Computed values

With r2SCAN, we obtain for Pt6Zn5Si (Immm) a nearest neighbours (Pt–Si) of 2.53 Å and a nearest neighbours (Pt–Zn) of 2.60 Å.